GGA-PBEsol predicts that CsRhSe$_2$ (space group R3m) has a compression modulus of 58 GPa.

optB88-vdW predicts that a neutral Si-on-Ti antisite in HfTiSi$_4$ (space group Pmma) (48-atom simulation cell, with respect to the elemental phases) (remark: doubtful: it includes the strain energy of another functional's geometry) has a formation energy E$_f$ of 4.57 eV.

HSE predicts that the (110) surface of V$_2$MoMn (space group F-43m) (4.2 Å slab) has a mean density of states in a window of roughly ±0.2 eV centred on E$_F$ of 0.596 states/eV per atom.

GAM predicts that the (110) surface of Ni$_3$InAl$_2$ (space group P4/mmm) (4.1 Å slab) has a calculated electronic band gap of 0.00 eV.

GGA-PBEsol predicts that a neutral missing Al atom (site 1 of 2) in TaAl$_2$ (space group Pnma) (24-site supercell, μ_Ta at the Ta-rich limit) has a formation energy E$_f$ of 1.82 eV.

GGA-PBEsol gives the (010) surface of Cd$_2$HgSe$_2$Te (space group Cm) (6.6 Å slab) an electron affinity (EA) of 4.17 eV.

HSE gives the (001) surface of orthorhombic antiperovskite Ba$_3$SiO (3.7 Å slab) an ionization energy of 2.17 eV.

HSE predicts that a (100) film of La3Ir (about 11 Å thick) has a calculated electronic band gap of 0.00 eV.

MS-PBEl predicts that hexagonal Ga$_2$S$_3$ (remark: doubtful: it includes the strain energy of another functional's geometry) has a ΔE$_f$ of -0.63 eV per atom. Experiment gives Ga2S3 (Cc) a formation enthalpy of -122.8 kcal/mol, or -1.065 eV/atom (298 K).

LDA predicts that the (10-10) surface of MAX-phase Ti$_2$GaC (10.5 Å slab) has a vacuum work function of 3.77 eV.

HSE gives a (10-10) film of CoPd (about 9 Å thick ({211} on the underlying cubic axes), with Pt for the outermost Pd) a mean density of states in a window of roughly ±0.2 eV centred on E$_F$ of 0.365 states/eV per atom, a spin polarisation of the electronic states near the Fermi level of -39.68 % and a largest local spin magnetic moment μ$_{spin}$ of 2.270 μB.

r²SCAN predicts that ScGa$_2$CrO$_6$ (space group R3) has a volume per atom of 10.2 Å^3/atom.

r²SCAN gives Ga$_2$Al$_2$PAs$_3$ (space group Amm2) a lattice parameter a of 3.978 Å, a unit-cell edge length b of 7.951 Å and a unit-cell parameter c of 11.23 Å.

r²SCAN gives the (11-20) surface of RhTeS2 (space group R-3m) (7.1 Å film) a mean density of states in a window of roughly ±0.2 eV centred on E$_F$ of 0.291 states/eV per atom.

r²SCAN gives the (11-20) surface of TiPo (space group P6$_3$/mmc) (9.3 Å slab) an average nearest-neighbor distance of 2.774 Å, a film thickness (nucleus to nucleus) of 8.134 Å and a minimum interatomic distance of 2.664 Å.

GGA-PBEsol gives Ti4In5AgAl6 (space group Fmmm) a mean density of states in a window of roughly ±0.4 eV centred on E$_F$ of 0.550 states/eV per atom and an energy of mixing ΔE$_{mix}$ (reference states: Ti$_2$Ag$_3$Al$_3$ and Ti$_2$In$_3$Al$_3$, both in space group Pmmm) of -48.03 meV atom⁻¹.

HSE03 predicts that the (10-10) surface of Be$_2$Ru (space group P6$_3$/mmc) (11.2 Å slab) has a vacuum work function of 4.56 eV.

LDA predicts that the (11-20) surface of CuBiS$_2$ (space group R-3m) (10.4 Å slab) has an ionization energy of 5.04 eV.

WC gives a neutral missing N atom (next to 1 Sc and 5 Y) in Y$_3$Sc$_2$GaN$_6$ (space group Cm) (36-atom simulation cell, with respect to the elemental phases) (remark: doubtful: it includes the strain energy of another functional's geometry) a formation energy E$_f$ of 4.24 eV.

r²SCAN gives the (111) surface of Zr$_3$Sn (space group Pm-3m) (12.7 Å slab) a vacuum work function of 4.07 eV.

HSE predicts that the (0001) surface of Cu4Al (space group P-3m1) (20.3 Å film) (remark: doubtful) has a vacuum work function of 4.88 eV.

r²SCAN gives a neutral Ti vacancy in TiWMn4 (space group F-43m) (24-atom cell) a mean density of states in a window of roughly ±0.4 eV centred on E$_F$ of 1.253 states/eV per atom.

MACE-MPA-0 (machine-learned potential) gives YTiIr$_2$Al (space group I-4m2) a Hill-averaged shear modulus G$_H$ of 33.98 GPa, a Young's modulus E in the Hill approximation of 94.15 GPa, a single-crystal elastic constant C11 of 165.7 GPa, a single-crystal elastic constant C12 of 110.5 GPa, a single-crystal elastic constant C13 of 123.4 GPa and a single-crystal elastic constant C33 of 199.5 GPa.

HSE06+D3(BJ) predicts that a neutral missing Se atom (site 3 of 5) in ZrTi$_4$Se$_{10}$ (space group P-3m1) (45-atom supercell) has a mean density of states in a window of roughly ±0.4 eV centred on E$_F$ of 0.276 states/eV per atom.

r²SCAN predicts that Ge$_4$Si$_5$C$_3$ (space group P3m1) has a lattice parameter a of 3.504 Å and a unit-cell parameter c of 18.01 Å.

r2SCAN+D3(BJ)-ATM gives Nb$_3$Pd$_2$ (space group I4/mmm) a mean density of states in a window of roughly ±0.4 eV centred on E$_F$ of 0.705 states/eV per atom.

optB88-vdW predicts that a neutral Pt vacancy (site 2 of 2) in MgScPt4Si2 (space group Amm2) (24-atom cell, from the pure elements) (remark: doubtful: it includes the strain energy of another functional's geometry) has a formation energy E$_f$ of 1.82 eV.

r2SCAN+D3(BJ)-ATM predicts that Ag substituting for Lu in M-type LuTaO4 (space group C2/c) (25% Ag) has a calculated maximum gap around the Fermi energy of 3.444 eV and a calculated energy gap between occupied and unoccupied states of 0.373 eV.

HSE predicts that the (0001) surface of Ca$_2$Mg$_4$Zn (space group R-3m) (7.4 Å slab) (remark: doubtful: it includes the strain energy of another functional's geometry) has a surface energy σ of 0.66 J m⁻².

r²SCAN predicts that Pd5Ag (space group Cmmm) has a mean density of states in a window of roughly ±0.2 eV centred on E$_F$ of 1.362 states/eV per atom.

PET-MAD-S 1.6 (machine-learned potential) gives a substitutional Mg impurity at the Zn site in chalcopyrite ZnSnP$_2$ (substituted fraction x = 1/8) a substitution energy of -0.39 eV.

HSE predicts that Sn$_3$Si$_2$GeN$_8$ (space group Cm) has a polycrystalline P-wave velocity of 7.922 km/s, a polycrystalline transverse sound velocity of 4.452 km/s and a Θ$_D$ (elastic) of 666.0 K.